| Compound | Space group | Case | Method | Remark | Result | experimental value |
|---|---|---|---|---|---|---|
| B2 ScRu | Pm-3m | (110) face | r²SCAN | - | vacuum work function 4.1 eV | - |
| Bi2Si2O7 | P21/c | - | r²SCAN | - | total magnetic moment per atom 0.0 Bohr magnetons per atom | - |
| lead technetium selenide (Pb31TcSe32) | I4/mmm | - | r2SCAN+rVV10 | - | calculated bandgap energy 0.4 eV | - |
| intermetallic Ta3Al | Cmcm | - | r2SCAN+rVV10 | - | shear modulus of elasticity 84 GPa; E-modulus 220 GPa | - |
| zinc-blende ZnS | - | - | the study of doping limits (r2SCAN, against HSE06's band edges) | - | EC − EF at the n-type doping limit 0.12 eV; E_pin(p-type) − E_VBM -0.36 eV | - |
| terbium nickel phosphide (TbNi2P2) | I4/mmm | (001) face, spin polarization neglected | r²SCAN | - | vacuum work function 2.7 eV | - |
| intermetallic Ta16W11Os5 | Im-3m | - | r²SCAN | - | incompressibility 277 GPa | - |
| zirconium lead oxide (Zr3PbO) | Cmcm | Be in an interstitial position (Be_i) | r²SCAN | with one O atom pushed out of its site | excess volume of the cell with one added Be atom over the pristine cell 17.8 Å^3 | - |
| antiperovskite Sr3SnO | - | - | r2SCAN+rVV10 | - | calculated density 4.92 g/cc; energy above the lowest-energy combination of other phases -65 meV/atom; E_coh 4.17 eV per atom; electronic DOS g(EF) 0.00 per eV per atom | density 4.78 g/cm³ (perovskite type) |
| intermetallic Ca3Ir2In2 | Pbcm | - | r²SCAN | - | lowest E_f (antisite pair) 0.65 eV | - |
| Ba4InI3 | P2/c | (120) surface | r2SCAN+rVV10 | - | γ_surf 0.4 J m⁻² | - |
| Ca7TiIr16O48 | C2/m | - | r²SCAN | - | shear modulus of elasticity 51 GPa; E-modulus 136 GPa | - |
| magnesium aluminum titanium oxide (Mg2Al2Ti5O15) | C2/m | neutral vacant O site (VO) | r²SCAN | unsure | total magnetic moment difference (cell with one vacancy minus perfect cell) 0.00 μB | - |
| HoTcAl | Imma | - | r²SCAN | - | atomic volume 18 Å^3/atom | - |
| barium ruthenium vanadium oxide (Ba7Ru16VO48) | P31m | - | r²SCAN | - | formation energy -1.6 eV per atom | - |
| vanadium arsenide | Cmcm | - | r²SCAN | - | atomic volume 16 Å^3/atom | - |